Simulation summary

w-GaN:Gd with Gd at 8.33% of cation sites, (0001) thin film under -1% biaxial strain, one quasirandom Ga44Gd4N48 supercell by LDA (remark: not checked against measurements) -> a 3.177 angstrom, unit-cell parameter c 5.216 angstrom
gas-phase reaction Si(CH3)3(N(CH3)2) + Si(OH)(OSiH3)3 → Si(CH3)3(OSi(OSiH3)3) + HN(CH3)2, second reactant: a molecular model of a lone silanol; surface modeled: silica by PBE0-D3(BJ)//ωB97X-D3(BJ) (remark: not checked against measurements) -> molar reaction enthalpy ΔrH at T = 298 K -75.4 kJ/mol
a-InGaZnO4 (6.9 OH/nm²), C atom (in C8H25N4Zr; bonded to 3 H and N; one of 8 alike) of reacted Zr(NMe2)4 (turned into C8H25N4Zr (with H from the slab, on Ga and O)), adsorption density 0.86 nm⁻² by r2SCAN+rVV10 (remark: one small patch, and a learned potential made the glass; the surface is metastable, as it has a lower form; other products may be lower) -> shortest C–H bond 1.09 angstrom, d_max(C–H) 1.10 angstrom, d_C-N 1.48 angstrom, z − z(top heavy atom of the adsorbate-free surface) 1.1 angstrom
flake-C13 adsorbed on Mo(321), flake-C13: three fused rings of six bare carbon atoms, around one that they share by rev-vdW-DF2 -> d_min(C–Mo), adsorbate C to surface Mo 2.04 angstrom, longest intra-adsorbate C-C bond length 1.47 angstrom
Rh (Fm-3m), off-center H on the Rh site by PBEsol (remark: not checked against measurements) -> site energy of H relative to its most favourable site, E_f − E_f,min 1.60 eV
clean Ru(0001) vs. SiOCH modelled as methylated a-SiO2 with 2.8 Si-CH3/nm² and 1.4 OH/nm², initial uptake of dicarbonyl(cyclopentadienyl)cobalt with no inhibitor, under 10 Pa of precursor by transition-state theory on r2SCAN+rVV10 (no better than guessing on published processes) (remark: this method missed its lab check on sticking probabilities; first steps on ideal surfaces, not a film's selectivity; one patch of a glass that a learned potential made; the slab may have a lower form; this approach missed its lab check on selectivity; uptake on Ru(0001) may be too high) -> log10 of the Ru(0001)/SiOCH uptake rate ratio at 150 °C 19.4, log10 of the Ru(0001)/SiOCH uptake rate ratio at 250 °C 15.9, log10 of the Ru(0001)/SiOCH uptake rate ratio at 350 °C 13.9
BN (F-43m), hydrogen–carbon defect pair (H_{i}–C_{B}), charge state +1, C_3v symmetry by r2SCAN -> length of the H–N bond at the defect center in a supercell of 96 lattice sites with single-k-point sampling 1.044 angstrom, H···N distance from the defect's H to the nearest acceptor it faces (96-site supercell, single k-point) 2.031 angstrom, length of the C–H bond at the defect center in a supercell of 96 lattice sites with single-k-point sampling 1.249 angstrom, total spin magnetic moment 1 Bohr magnetons
4H-SiC, migration of the B_{Si}–V_{Si} pair, path: the lowest for long-range travel within one plane, charge -2 by HSE06 (remark: a rival form or path lies close; the pair may not be bound; not checked against measurements) -> pressure derivative of the migration barrier, dE_m/dP -0.4 Å^3